Task: estimate the r2SCAN result for Hg1 Li1 O4 V1 (Ima2, orthorhombic).
Answer: density 6.22 g cm⁻³, decomposition energy (negative if stable) 37 meV per atom and E_coh 4.48 eV/atom